Crystal & Space group & System & Functional & Result \\
\hline
AlO4ScZn & #160 & +2% biaxial strain in the (0001) plane & HSE06 & theoretical band gap 5.05 eV \\
CoMo2NiP2 & #189 & at 6 GPa & PBEsol & theoretical band gap 0.00 eV \\
Ba3O9Sn2Ti & #123 & -1.6% biaxial strain in the (100) plane & PET-MAD-S 1.6+D3(BJ) (machine-learned potential) & volume 13.3 Å³/atom \\
FeW & #65 & -1.2% biaxial strain in the (001) plane & PBEsol & density of states within about 0.4 eV of the Fermi level 0.814 states/eV per atom; largest spin moment on one atom 1.892 μB; energy relative to the unstrained cell 6.542 meV/atom; mean in-plane stress, positive in tension -6.578 GPa \\
Cd6TeS2Se3 & C2 & - & PBEsol & hole mass (harmonic mean over directions) 0.169 m_e \\
HfO2Pb & #160 & - & PBEsol & density of states within about 0.2 eV of the Fermi level 0.357 states/eV per atom; mean Fermi velocity 5.786 10⁵ m/s \\
Bi2MnSe2Te2 & #160 & -1% biaxial strain in the (0001) plane & rev-vdW-DF2 & strain normal to the (0001) plane 1.066 % \\
BiNaO6Zr2 & #123 & - & PBEsol & lowest optical phonon at the zone centre (negative if imaginary) -168.3 cm⁻¹ \\